Computed values

formula	symmetry	system	method	result	observed
CuTe	P63mc	-	DFT (PBEsol)	density 6.572 g/cm3; average nearest-neighbor distance 2.503 Å; lattice parameter a 4.006 Å; average distance from the Cu site to its 4 nearest neighbors 2.507 Å	CuTe (orthorhombic, Pmmn): density 7.09 g/cm³ (298 K)
MgBr2	R-3m	-	PBE+D3(BJ)	density 3.851 g/cm3; average nearest-neighbor distance 2.671 Å; lattice parameter a 3.816 Å; lattice parameter c 18.89 Å; average distance from the Br site to its 3 nearest neighbors 2.671 Å	MgBr2 (P-3m1): density 3.72 g/cm³ (given as specific gravity)
Hg4SSeTe2	P-42m	-	DFT (r2SCAN)	density 7.669 g/cm3; average nearest-neighbor distance 2.680 Å; lattice parameter a 6.335 Å; lattice parameter c 6.306 Å; average distance from the Hg site to its 4 nearest neighbors 2.741 Å	-
In3AlB2N6	P31m	-	DFT-LDA	density 6.116 g/cm3; average nearest-neighbor distance 1.745 Å; lattice parameter a 5.350 Å; lattice parameter c 5.225 Å; average distance from the B site to its 4 nearest neighbors 1.695 Å	-
Sn2CuO3	Cmm2	-	DFT (r2SCAN)	density 5.618 g/cm3; average nearest-neighbor distance 2.029 Å; lattice parameter a 5.379 Å; b-axis length 16.13 Å; lattice parameter c 4.755 Å; average distance from the Cu site to its 4 nearest neighbors 1.940 Å	-
δ-ZrH2	Fm-3m	-	DFT (PBE)	density 5.573 g/cm3; average nearest-neighbor distance 2.082 Å; lattice parameter a 4.808 Å; average distance from the Zr site to its 8 nearest neighbors 2.082 Å	ZrH2 (I4/mmm): density 5.6 g/cm³ (298 K)
InAlN2	R-3m	-	DFT (PBEsol)	density 6.778 g/cm3; average nearest-neighbor distance 2.139 Å; lattice parameter a 3.074 Å; lattice parameter c 15.25 Å; average distance from the In site to its 6 nearest neighbors 2.283 Å	-
NiMnSSe	R3m	-	DFT (PBEsol)	density 6.362 g/cm3; average nearest-neighbor distance 2.352 Å; lattice parameter a 3.491 Å; lattice parameter c 16.66 Å; average distance from the Ni site to its 6 nearest neighbors 2.447 Å	-
HfTi3O8	Imm2	-	DFT (PBE)	density 5.568 g/cm3; average nearest-neighbor distance 1.972 Å; lattice parameter a 6.649 Å; b-axis length 6.657 Å; lattice parameter c 12.13 Å	-
BaSrSn6	Fm-3m	-	DFT (r2SCAN)	density 6.583 g/cm3; average nearest-neighbor distance 3.470 Å; lattice parameter a 9.815 Å; average distance from the Sn site to its 12 nearest neighbors 3.470 Å	-
MgSc4P4O	P-43m	-	DFT (PBEsol)	density 3.080 g/cm3; average nearest-neighbor distance 2.198 Å; lattice parameter a 5.703 Å; avg. 1NN shell distance (Sc site) 2.046 Å	-
Zn2Ag2AlAs	P4mm	-	DFT (PBEsol)	density 7.325 g/cm3; average nearest-neighbor distance 2.636 Å; lattice parameter a 4.011 Å; lattice parameter c 6.317 Å; average distance from the Zn site to its 4 nearest neighbors 2.726 Å	-
Ag3Zn3CdSn	Pmm2	-	DFT (PBEsol)	density 8.669 g/cm3; average nearest-neighbor distance 2.721 Å; lattice parameter a 3.188 Å; b-axis length 8.363 Å; lattice parameter c 5.395 Å; average distance from the Cd site to its 10 nearest neighbors 2.992 Å	-
Ge4S2SeTe	Cm	-	rev-vdW-DF2	density 4.937 g/cm3; average nearest-neighbor distance 2.524 Å; lattice parameter a 8.922 Å; b-axis length 7.744 Å; lattice parameter c 11.75 Å; β angle of the conventional unit cell 111.6 degrees	-
rutile HfO2	P42/mnm	-	DFT (PBEsol)	density 9.286 g/cm3; average nearest-neighbor distance 2.087 Å; lattice parameter a 4.839 Å; lattice parameter c 3.215 Å; average distance from the Hf site to its 6 nearest neighbors 2.089 Å	HfO2 (tetragonal, P42/nmc): density 10 g/cm³
GaInAsSb	R3m	-	DFT (PBE)	density 5.309 g/cm3; average nearest-neighbor distance 2.589 Å; lattice parameter a 4.387 Å; lattice parameter c 21.47 Å; average distance from the In site to its 4 nearest neighbors 2.732 Å	-
WMoS4	P-6m2	-	rVV10	density 6.080 g/cm3; average nearest-neighbor distance 2.438 Å; lattice parameter a 3.214 Å; lattice parameter c 12.45 Å; average distance from the S site to its 3 nearest neighbors 2.438 Å	-
ZnGa2GeO6	P-6m2	-	DFT (r2SCAN)	density 5.728 g/cm3; average nearest-neighbor distance 1.877 Å; lattice parameter a 3.187 Å; lattice parameter c 12.31 Å; average distance from the Ga site to its 6 nearest neighbors 2.088 Å	-
TiSi2O6	C222	-	DFT (PBEsol)	density 2.349 g/cm3; average nearest-neighbor distance 1.642 Å; lattice parameter a 5.153 Å; b-axis length 9.427 Å; lattice parameter c 5.821 Å; average distance from the Ti site to its 4 nearest neighbors 1.800 Å	-
Hf3MoC4	Pm-3m	-	DFT (PBEsol)	density 12.15 g/cm3; average nearest-neighbor distance 2.264 Å; lattice parameter a 4.529 Å; average distance from the Mo site to its 6 nearest neighbors 2.264 Å	-
MgZnSc4Se8	F-43m	-1% equibiaxial strain in (001)	DFT (PBEsol)	density 4.526 g/cm3; average nearest-neighbor distance 2.540 Å; shortest Zn–X distance (X in the first shell) 2.461 Å; d_max from Zn to its first coordination shell 2.461 Å; out-of-plane strain normal to (001) 1.275 %	-
SnOS	P213	-	DFT (PBEsol)	density 5.892 g/cm3	SnOS (phase not stated): density 5.31 g/cm³ (experimental, not X-ray)
wurtzite CdS	-	-	DFT (PBEsol)	density 4.833 g/cm3; average nearest-neighbor distance 2.525 Å; lattice parameter a 4.130 Å; lattice parameter c 6.722 Å; average distance from the Cd site to its 4 nearest neighbors 2.526 Å	density 4.82 g/cm³ (hexagonal, 298 K), a = 4.137 Å (hexagonal)
TaPtS4	P2/m	-	PBE+D3(BJ)	density 7.308 g/cm3; average nearest-neighbor distance 2.425 Å; lattice parameter a 5.490 Å; b-axis length 3.495 Å; lattice parameter c 5.972 Å; β angle of the conventional unit cell 90.50 degrees	-
Pb2HgI6	P3m1	-	PBE+D3(BJ)	density 6.416 g/cm3; average nearest-neighbor distance 3.172 Å; lattice parameter a 4.445 Å; lattice parameter c 20.82 Å; average distance from the Hg site to its 6 nearest neighbors 3.068 Å	-
B20 FeSi	-	uniaxially strained by -3% along [001]	DFT (PBE)	density 6.424 g/cm3; average nearest-neighbor distance 2.269 Å; shortest Si–X distance (X in the first shell) 2.269 Å; d_max from Si to its first coordination shell 2.779 Å; strain averaged over the two transverse directions 0.833 %	unstrained FeSi (cubic, P213): density 6.09 g/cm³
YZn2Si2	P-3m1	-	DFT (PBEsol)	density 4.868 g/cm3; average nearest-neighbor distance 2.521 Å; lattice parameter a 4.100 Å; lattice parameter c 6.462 Å; average distance from the Zn site to its 4 nearest neighbors 2.457 Å	-
MgZn2O3	P3m1	ordered, space group P3m1, 33% unlike pairs	DFT (PBEsol)	density 4.738 g/cm3; average nearest-neighbor distance 1.973 Å; lattice parameter a 3.256 Å; lattice parameter c 15.50 Å	-
NaLiTa2O6	R3	-	DFT (PBE)	density 6.496 g/cm3; average nearest-neighbor distance 1.998 Å; lattice parameter a 5.332 Å; lattice parameter c 15.20 Å; avg. 1NN shell distance (Ta site) 1.984 Å	-
CaSrHf2O6	P4/mmm	-	DFT (r2SCAN)	density 7.062 g/cm3	-
Gd3SnC	Pm-3m	-	DFT (PBE)	density 8.258 g/cm3; average nearest-neighbor distance 2.679 Å; lattice parameter a 4.948 Å; average distance from the Sn site to its 12 nearest neighbors 3.499 Å	a = 4.93 Å (cubic antiperovskite)
γ′-Cu3Al	-	-	DFT (PBEsol)	density 7.544 g/cm3; average nearest-neighbor distance 2.558 Å; lattice parameter a 4.183 Å; b-axis length 5.138 Å; lattice parameter c 4.458 Å; average distance from the Al site to its 12 nearest neighbors 2.570 Å	-